Computed values

Within r2SCAN, Sc2CSe in P6_3/mmc is found to have a formation energy per atom of -1.38 eV/atom.
Within r2SCAN, Pd4Al3Ge in Im-3m is found to have a bulk modulus B of 165 GPa.
a KSnP(11-20) slab in P6_3mc was studied in r2SCAN+rVV10, where its surface formation energy equals 0.65 J/m2.
RhGaAl in F-43m was studied in r2SCAN, where its atomic volume equals 16.5 Å3/atom.
The (01-12) facet of hematite (Fe2O3) (slab: large) was studied in the study of adsorption in HSE06 (starting from r2SCAN's structures), where its adsorption energy E_ads of OH calculated with the HSE06 hybrid functional equals 1.81 eV.
Within r2SCAN+rVV10, an ordered Zr0.5Ti0.5O2(1 1 2) slab in I-4m2 is found to have a surface formation energy of 1.26 J/m2.
Within r2SCAN, ordered K0.75Li0.25Si in Pnma is found to have a mass density of 1.65 g/cc, an E_hull (compound itself excluded from the hull) of 17 meV per atom and a cohesive energy per atom of 3.01 eV/atom.
ordered W0.5Mo0.5O3 in Pmn2_1 was studied in r2SCAN+D4, where its mass density equals 6.23 g/cc and its E_hull (compound itself excluded from the hull) equals 54 meV per atom.